## Rh in Fm-3m, Sn randomly substituted for Rh, 5.8 for every 100 atomic sites of the perfect crystal
GGA-PBEsol results
mass per unit volume: 12.5 g cm⁻³
volume dilatation referred to a perfect lattice of as many sites (uncertain by no less than 0.5 percentage points): 2.5 %

## amorphous ternary oxide containing indium and zinc in a mole ratio of 1 to 3, Zn atom (bonded to 4 O; 3.34 Å from the defect) at interstitial H (charge -1; as a hydroxyl; nearest metals Zn at 2.5 Å, In at 2.5 Å, Zn at 2.6 Å, In at 2.7 Å and Zn at 2.7 Å)
r²SCAN results
remark: not checked against measurements; a learned potential made the glass; it may ionize in a larger cell; metals trap two of the electrons, and in HSE06 such forms are almost never as stable as charge +1; without the cell's charged background, about 0.2 eV higher per unit of positive charge; with the core hole its sign may differ
initial-state Zn 1s core-level binding energy shift relative to the Zn average in the defect-free film: 0.31 eV
initial-state zinc 1s core-electron binding energy minus that of the same atom without the defect: 0.04 eV

## amorphous ternary oxide containing indium and zinc in a mole ratio of 5 to 1, O atom (bonded to 3 In and 1 Zn; 3.25 Å from the defect) at interstitial H (charge -1; as H on metal; nearest metals Zn at 1.7 Å, In at 2.2 Å, In at 2.4 Å, Zn at 3.1 Å and In at 3.1 Å)
HSE06 on r²SCAN geometries results
remark: such values missed their lab check; a learned potential made the glass; usually not the lowest form at this charge; includes a lasting rearrangement of the glass
¹⁷O QCC (C_Q): -1.23 MHz

## amorphous Ga-Zn oxide (Ga:Zn = 1:2), Ga atom (bonded to 4 O at 1.80 to 1.88 Å) (the 2nd highest in coupling of 3 such), defect-free, quenched sample 4
HSE06 on r²SCAN geometries results
remark: such values missed their lab check; a learned potential made the glass
⁷¹Ga quadrupolar coupling constant C_Q: 15.0 MHz

## a shorted capacitor of polar (Pca21) Hf0.5Zr0.5O2 (001) between Ti-ended TiN(111) electrodes, 8 cation planes thick, ordered alloy, rock-salt TiN strained to fit the film, abrupt single-domain model, polarization counted from cubic fluorite, with 1/2 O added and 1/2 H added for each outermost cation at its top interface, polarized away from the top interface
TASK on r²SCAN+rVV10 geometries results
remark: not checked against measurements; the film became distorted at an interface; the reference film became distorted at an interface
ΔΦ<sub>Bn</sub> (top interface, vs. stoichiometric interface): -0.17 eV

## baddeleyite (ZrO<sub>2</sub>), aluminum replacing zirconium adjacent to chlorine replacing oxygen, charge -1, spin 1/2, on the O site with 3 Zr at a mean 2.09 Å, about C1 symmetry, nucleus: Al with 5 O at 1.82 to 2.03 Å and 1 Cl at 2.33 Å, part of the defect, 4.64 Å from the atom with the most spin
DD-PBE0 on HSE06 geometries results
remark: the isotropic part lacks core polarization
a<sub>iso</sub>(²⁷Al): -0.28 MHz
²⁷Al dipolar hyperfine coupling b (A<sub>∥</sub> = a<sub>iso</sub> + 2b): 0.07 MHz

## diamond cubic Si, substitutional bismuth adjacent to substitutional tellurium, charge 0, spin 1/2, about C3v symmetry, nucleus: Si with 4 Si at 2.36 Å, 4.48 Å from the atom with the most spin, mean of 3 alike, the lower in isotropic coupling's size of 2 such
HSE results
remark: probably depends on the cell's size
spin density integrated over the atom's Voronoi cell: 0.002 electrons
net s-electron spin within the atom's projector augmented-wave sphere: 0.002 electrons

## Ta-terminated θ-TaN(0001) slab, bare, etch step NF3(g) → 2 F (each on 3 Ta) + NF (on 3 Ta) (NF3 breaking its N-F bond), A = 0.89 nm² per surface cell
RPBE//r²SCAN+rVV10 results
remark: not checked against measurements; the surface is metastable, as it has a lower form
reverse barrier: 10.08 eV

## Sr+W co-substituted HfO<sub>2</sub> with the tetragonal P42/nmc structure (cation-site fractions: 3.12% Sr, 3.12% W), fully relaxed Hf<sub>30</sub>SrWO<sub>64</sub> supercell, one special quasi-random structure
GGA-PBEsol results
remark: not checked against measurements; the tetragonal cell is distorted, and is tetragonal only on average
smallest of the three pseudocubic lattice parameters: 5.069 angstrom
length of the middle pseudocubic axis: 5.080 angstrom
pseudocubic long-axis length: 5.184 angstrom

## m-HfO<sub>2</sub>, fluorine replacing oxygen adjacent to yttrium replacing hafnium, charge +1, spin 1/2, on the O site with 3 Hf at a mean 2.08 Å, about C1 symmetry, nucleus: O with 3 Hf at 2.06 to 2.17 Å, 2.51 Å from the atom with the most spin
PBEsol on HSE06 geometries results
isotropic ¹⁷O hyperfine constant A<sub>iso</sub>: -17.5 MHz
anisotropic ¹⁷O hyperfine coupling constant b (A∥ = a + 2b): -29.1 MHz
nuclear quadrupole coupling constant of ¹⁷O: -2.82 MHz
spin density integrated over the atom's Voronoi cell: 0.190 electrons

## W on Ga's site near the interface of amorphous Al2O3 on amorphous InGaZnO4, 0.6 Å into the amorphous InGaZnO4 from interface 2, at a site bonded to 5 O
TASK results
remark: one site in one model; not converged with the cell's size; an unsure charge correction
effective U for charge state +2: 0.78 eV
effective U for charge state +1: -0.17 eV

## threefold-coordinated C adatom atop a second-layer C, bonded to three Si and carrying a dangling bond, near the SiO<sub>2</sub>/4H-SiC interface on the polar faces, 0.5 Å into the amorphous SiO2 from interface 1, the Si face, (0001), of 4H-SiC against SiO2, total charge +1, reaction: among the atoms of C-H + H on an anion, a step that breaks C-H and C-H and forms C-C, Si-C and H-H
HISS results
remark: one path at one site in one model; a more direct path may be much lower; the climb out of an intermediate well exceeds this barrier; more than one step, with one saddle converged; the same calculation in HSE06 missed its lab check
reverse barrier: 1.06 eV

## Ag interstitial in hydrogenated amorphous silicon carbonitride (a-SiCN:H, 21 at.% H), q = +1, cell-to-cell mean
PBEsol on r²SCAN geometries results
remark: not checked against measurements; the glass is a bond-switching model; the guest binds to a flaw of the glass in some cells
migration barrier over 10 Å from the lowest-energy site: 1.54 eV

## RuAl(110), terrace coverage 1.0 Cl/nm², etch step *Ru + *Cl → RuCl(g) (the Ru is an adatom, and takes Cl from the terrace), A = 1.00 nm² per surface cell
rev-vdW-DF2//r²SCAN+rVV10 results
remark: not checked against measurements; its electronic state is in doubt; r2SCAN+rVV10's magnetism here may be an artefact; the open-shell product is less sure
reaction energy to the separated products: 5.44 eV
desorption energy of the volatile product: 5.74 eV

## non-crystalline Si<sub>4</sub>O<sub>5</sub>N<sub>2</sub>, reaction Si-N + HBr → Si-Br + H-N of one molecule with one Si-N bond, lowest-lying among such bonds considered
r²SCAN on r²SCAN+rVV10 geometries results
remark: the same calculation in r2SCAN+rVV10 missed its lab check on reaction energies; a learned potential made the glass
energy change on reaction, starting from the free gas and the gas-free glass (negative when favoured): -1.24 eV

## Zn at the Ru(0001)/N-terminated WC-type TaN(0001) coincidence interface, 1.01 nm² of interface per solute atom, surface cell ratio 16:13, relative rotation 13.9°, residual TaN strain 2.2% / 2.2%
r²SCAN results
remark: not checked against measurements; an idealized interface, with no sites tried inside the TaN; the fracture surfaces are metastable
free-surface segregation energy in ruthenium, solute on the Ru fracture surface, referenced to a bulk substitutional site (negative if bound): -1.26 eV

## amorphous ternary oxide containing gallium and zinc in a mole ratio of 1 to 5, O atom (bonded to 4 Zn; 3.82 Å from the defect) at interstitial H (charge +1; as a hydroxyl; nearest metals Zn at 2.3 Å, Zn at 2.5 Å, Zn at 2.5 Å, Zn at 2.6 Å and Zn at 2.7 Å)
r²SCAN results
remark: such values missed their lab check; a learned potential made the glass; the sign means little, as η is near 1
¹⁷O QCC (C_Q): -1.96 MHz
asymmetry parameter of the nuclear quadrupole interaction: 0.97

## amorphous In-Ga-Zn oxide (In:Ga:Zn = 2:1:3), O atom (bonded to 1 In, 1 Ga and 2 Zn at 1.84 to 2.15 Å), defect-free, quenched sample 7
HSE06 on r²SCAN geometries results
remark: such values missed their lab check; a learned potential made the glass
¹⁷O QCC (C_Q): -2.42 MHz

## the gas-phase abstraction Mo(N(CH3)2)4 + CH3 → Mo(CH3NCH2)(N(CH3)2)3 + CH4
transition-state theory with Eckart tunneling on PW6B95-D3(BJ)//ωB97X-D3(BJ) results
remark: not checked against measurements; overstated, as the saddle lies below the reactants
log₁₀[k<sub>∞</sub>(100 °C)/(cm³ molec⁻¹ s⁻¹)]: -14.1
log₁₀[k<sub>∞</sub>(200 °C)/(cm³ molec⁻¹ s⁻¹)]: -14.1
log₁₀[k<sub>∞</sub>(300 °C)/(cm³ molec⁻¹ s⁻¹)]: -14.1
log₁₀[k<sub>∞</sub>(400 °C)/(cm³ molec⁻¹ s⁻¹)]: -14.0

## AbC BaC-stacked antiparallel heterobilayer of CdI<sub>2</sub>-type ZnCl<sub>2</sub> (top) and PtS<sub>2</sub> (bottom), anion positions in capital letters, lowest plane first, strained to remove the lattice mismatch
r²SCAN+rVV10 results
remark: not checked against measurements
valence-band maximum (VBM) energy referenced to the upper vacuum level, at a fraction 0.25 of the path from Γ to K: -6.520 eV
fraction of the VBM state localized on layer 1 from the bottom: 97 %
fraction of the VBM state localized on layer 2 from the bottom: 3 %
vacuum-aligned CBM (top-side vacuum, 0.46 of the way from Γ to M): -4.506 eV
wavefunction weight on layer 1 from the bottom at the conduction band edge E<sub>c</sub>: 99 %
wavefunction weight on layer 2 from the bottom at the conduction band edge E<sub>c</sub>: 1 %

## gallium arsenide (GaAs) in F-43m, Be_i at the Ga-terminated core of the 30° Shockley partial, Burgers vector 1/6⟨112⟩, line along ⟨110⟩, glide plane (111), core structure: glide set, with its core atoms paired along the line, one defect per 16.0 Å of line
dielectric-dependent r²SCAN hybrid on r²SCAN geometries results
remark: the same calculation in r2SCAN missed its lab check in Si; the core shifts or is rebuilt, so it depends on the defects' spacing; includes the potential of a charged line, which depends on the cell
binding energy to the dislocation in charge state +2 (positive = attractive): 1.42 eV

## aqueous-phase reaction of F⁻ with SiH(SiH<sub>3</sub>)<sub>2</sub>-SiH<sub>3</sub> (Si cluster model) that breaks the Si-Si bond, 3 additional explicit water molecules, 1 M etchant, associative mechanism
ωB97M-V/C-PCM//B3LYP-D4 results
remark: this method missed its lab check; no saddle was found, so a constrained structure stands in for it; in ωB97M-V/SMD it lies below a neighboring minimum, so is no barrier from that side
Gibbs energy of activation Δ‡G for TS1 measured from the isolated reactants (formation of the Si-F bond, 25 °C): 52.1 kJ/mol
ΔG<sub>TS2</sub> (Si-Si breaking, T = 25 °C, relative to the free reactants): 99.7 kJ/mol

## 4H-SiC, chlorine replacing carbon adjacent to a vacant silicon site, hk configuration, C(h) and Si(k) sites, total magnetic moment 2 μ_B for q = +1 and 1 μ_B for q = 0
r²SCAN + one-dimensional multiphonon theory with HSE06 coupling results
remark: the spin is unsure; from an extrapolated curve; other routes probably dominate; such values missed their lab check badly, and real capture can be far faster
direct non-radiative multiphonon capture cross-section for electrons at room temperature, defect initially in charge state +1: 5.3e-22 cm²

## alpha-quartz GeO<sub>2</sub> in P3<sub>1</sub>21, aluminum replacing germanium adjacent to a vacant oxygen site, charge 0, spin 1/2, about C1 symmetry, nucleus: O with 2 Ge at 1.74 to 1.75 Å, 3.32 Å from the atom with the most spin
HSE results
isotropic ¹⁷O hyperfine constant A<sub>iso</sub>: -7.37 MHz
anisotropic ¹⁷O hyperfine coupling constant b (A∥ = a + 2b): -0.93 MHz
nuclear quadrupole coupling constant of ¹⁷O: -7.49 MHz
nuclear quadrupole coupling asymmetry η: 0.63
spin density integrated over the atom's Voronoi cell: 0.013 electrons
net s-electron spin within the atom's projector augmented-wave sphere: 0.001 electrons